Calculated properties

Task: estimate the r2SCAN result for Sr2MgSn2 (space group No. 12).
Answer: ωp 0.86 eV, square root of the mean-square Fermi velocity 3.30 ×10⁵ m/s, ρ0λ product 239 ×10⁻¹⁶ Ω m², lowest free-carrier plasma energy 0.54 eV, maximum plasma frequency 1.04 eV and figure of merit ρλ along the optimal transport axis 174 ×10⁻¹⁶ Ω m²

Q: What does r2SCAN give for AgMgSe2 (space group No. 123)?
A: The ωp is 4.82 eV, the square root of the mean-square Fermi velocity is 7.86 ×10⁵ m/s, the ρ0λ product is 17.0 ×10⁻¹⁶ Ω m², the lowest free-carrier plasma energy is 4.77 eV, the maximum plasma frequency is 4.84 eV and the figure of merit ρλ along the optimal transport axis is 16.9 ×10⁻¹⁶ Ω m².

Q: What does r2SCAN give for CeCuGe (space group No. 194)?
A: The ωp is 1.47 eV, the square root of the mean-square Fermi velocity is 3.02 ×10⁵ m/s, the ρ0λ product is 84.5 ×10⁻¹⁶ Ω m², the lowest free-carrier plasma energy is 0.73 eV, the maximum plasma frequency is 1.73 eV and the figure of merit ρλ along the optimal transport axis is 64.3 ×10⁻¹⁶ Ω m².

Q: What does r2SCAN give for V3As2 (space group P4/m)?
A: The ωp is 1.58 eV, the square root of the mean-square Fermi velocity is 1.80 ×10⁵ m/s, the ρ0λ product is 39.3 ×10⁻¹⁶ Ω m², the lowest free-carrier plasma energy is 1.40 eV, the maximum plasma frequency is 1.88 eV and the figure of merit ρλ along the optimal transport axis is 29.4 ×10⁻¹⁶ Ω m².

Q: What does r2SCAN give for LaRhIr2Ga4 (space group No. 166)?
A: The ωp is 4.26 eV, the square root of the mean-square Fermi velocity is 5.67 ×10⁵ m/s, the ρ0λ product is 17.3 ×10⁻¹⁶ Ω m², the lowest free-carrier plasma energy is 2.33 eV, the maximum plasma frequency is 4.95 eV and the figure of merit ρλ along the optimal transport axis is 13.0 ×10⁻¹⁶ Ω m².

Q: What does r2SCAN give for YMg9Ag3 (space group No. 12)?
A: The ωp is 4.79 eV, the square root of the mean-square Fermi velocity is 5.93 ×10⁵ m/s, the ρ0λ product is 14.0 ×10⁻¹⁶ Ω m², the lowest free-carrier plasma energy is 4.62 eV, the maximum plasma frequency is 5.03 eV and the figure of merit ρλ along the optimal transport axis is 13.4 ×10⁻¹⁶ Ω m².

Task: estimate the r2SCAN result for Ni2RhCu (space group No. 139).
Answer: ωp 5.37 eV, square root of the mean-square Fermi velocity 3.63 ×10⁵ m/s, ρ0λ product 7.42 ×10⁻¹⁶ Ω m², lowest free-carrier plasma energy 4.35 eV, maximum plasma frequency 5.81 eV and figure of merit ρλ along the optimal transport axis 6.24 ×10⁻¹⁶ Ω m²

Task: estimate the r2SCAN+rVV10 result for Ba2CuZrTe5 (space group Cmc21).
Answer: ωp 1.54 eV, square root of the mean-square Fermi velocity 2.75 ×10⁵ m/s, ρ0λ product 60.0 ×10⁻¹⁶ Ω m², lowest free-carrier plasma energy 0.93 eV, maximum plasma frequency 2.12 eV and figure of merit ρλ along the optimal transport axis 34.1 ×10⁻¹⁶ Ω m²

Q: What does r2SCAN give for Pt2CuGa3 (space group No. 167)?
A: The ωp is 6.03 eV, the square root of the mean-square Fermi velocity is 8.58 ×10⁵ m/s, the ρ0λ product is 12.4 ×10⁻¹⁶ Ω m², the lowest free-carrier plasma energy is 4.46 eV, the maximum plasma frequency is 6.67 eV and the figure of merit ρλ along the optimal transport axis is 10.2 ×10⁻¹⁶ Ω m².

Q: What does r2SCAN give for Y4Mg5Ag (space group No. 12)?
A: The ωp is 2.93 eV, the square root of the mean-square Fermi velocity is 3.44 ×10⁵ m/s, the ρ0λ product is 22.2 ×10⁻¹⁶ Ω m², the lowest free-carrier plasma energy is 2.51 eV, the maximum plasma frequency is 3.41 eV and the figure of merit ρλ along the optimal transport axis is 18.1 ×10⁻¹⁶ Ω m².

Q: What does r2SCAN give for SrLa4Au5 (space group P4/mmm)?
A: The ωp is 4.56 eV, the square root of the mean-square Fermi velocity is 5.66 ×10⁵ m/s, the ρ0λ product is 13.9 ×10⁻¹⁶ Ω m², the lowest free-carrier plasma energy is 3.95 eV, the maximum plasma frequency is 4.84 eV and the figure of merit ρλ along the optimal transport axis is 12.2 ×10⁻¹⁶ Ω m².

Q: What does r2SCAN give for YRh3H6 (space group No. 155)?
A: The ωp is 4.67 eV, the square root of the mean-square Fermi velocity is 5.29 ×10⁵ m/s, the ρ0λ product is 12.1 ×10⁻¹⁶ Ω m², the lowest free-carrier plasma energy is 4.63 eV, the maximum plasma frequency is 4.69 eV and the figure of merit ρλ along the optimal transport axis is 12.1 ×10⁻¹⁶ Ω m².